Calculated properties

The initial uptake of bis(cyclopentadienyl)ruthenium with no inhibitor on clean NiAl(110) vs. a-SiO2 with 4.1 OH/nm² (precursor partial pressure 10 Pa) was studied in transition-state theory on r²SCAN+rVV10 (no better than guessing on published processes) (remark: this method missed its lab check on sticking probabilities; first steps on ideal surfaces, not a film's selectivity; one patch of a glass that a learned potential made; the slab has a lower form; this approach missed its lab check on selectivity; uptake on NiAl(110) may be too high), where its log₁₀ of the uptake-rate ratio of NiAl(110) to SiO2 at 150 °C equals 13.9, its log₁₀ of the uptake-rate ratio of NiAl(110) to SiO2 at 250 °C equals 10.4 and its log₁₀ of the uptake-rate ratio of NiAl(110) to SiO2 at 350 °C equals 8.2.
the gas-phase dissociative ionization e⁻ + ZrCl4(NMe3) → ZrCl4 + NMe3⁺ + 2 e⁻ was studied in ωB97M-V//ωB97X-D3(BJ) (remark: not checked against measurements), where its thermochemical threshold at 0 K equals 8.79 eV.
Within r²SCAN+rVV10, In single atom on freestanding graphene with a V6 hole (one C6 ring removed) edged by 6 substitutional O atoms (remark: not checked against measurements; leaving the opening costs more) is found to have a through-sheet diffusion barrier from where the atom lands of 0.01 eV.
the gas-phase reaction Al(EtCp)Cl2 → AlCl2 + EtCp was studied in ωB97M-V//PBE0-D3(BJ) (remark: not checked against measurements), where its enthalpy of reaction at 298 K equals 345.6 kJ mol⁻¹.
Within PBEsol ΔSCF on r²SCAN+rVV10 geometries, an O atom (in O3Ru; bonded to Ru, and to Ti of the surface; one of 3 alike) of the adsorbed product of the step RuO4 → RuO3* + O* on bare TiN (100) substrate (0.86 nm⁻² coverage) (remark: its lab check passed, but had no case like this; may be in another magnetic state; the product may have lower forms) is found to have an O 1s core-level binding energy relative to EF (calibrated against one experimental peak) of 529.58 eV.
Within r²SCAN+rVV10, the band of the skeletal bend at Si bonded to three Cl and O (mixed with the antisymmetric Si-Cl stretch of Cl bonded to Si; bend of OH bonded to Hf; one mode per cell) at the reacting site after the step Hf-O-H* + SiCl4 → Hf-O-SiCl3* + HCl (earlier: HfCl4 binds at O-H and loses Cl as HCl, then H2O replaces the grafted group's Cl with OH, releasing HCl (three times)) on α-cristobalite SiO2(101) surface with 4.9 single silanol groups per nm² (slab model with a cell area of 1.6 nm²) (remark: such values missed their lab check in r2SCAN+rVV10; the product may have lower forms) is found to have a harmonic frequency of 624 cm^-1.
The etch step HF(g) → F (on 1 Si) + H (on 1 Co and 1 Si) (HF breaking its H-F bond) on pristine Si–Co–Si-terminated (111) surface of CoSi2 (in-plane supercell area: 1.10 nm2) was studied in r²SCAN+rVV10 (remark: not checked against measurements), where its adsorption energy E_ads prior to reaction, with negative values for exothermic adsorption equals -0.23 eV and its reaction energy with the separated reactants as the zero of energy equals -1.90 eV.
Within DD-PBE0 + transition-state theory with r²SCAN prefactors, oxygen vacancy in low-density amorphous InGaZnO4 (5.53 g/cm³) (mean value over the sites) (remark: a learned potential made the glass; not checked against measurements) is found to have a log10 of the vacancy hop rate (s⁻¹), lowest-barrier hop, charge state +2, 100 °C of 3.4, a log10 of the vacancy hop rate (s⁻¹), lowest-barrier hop, charge state +2, 250 °C of 6.2 and a log10 of the vacancy hop rate (s⁻¹), lowest-barrier hop, charge state +2, 400 °C of 7.7.